Calculated properties

According to HSEsol, a (110) film of Y3Zn2Ga (about 8 Å thick) has a density of states within about 0.2 eV of the Fermi energy of 0.559 states/eV per atom.
At the HSE06 hybrid DFT level, PtCoFe₂ (I4̄m2, no. 119) shows a theoretical energy band gap of 0.00 eV.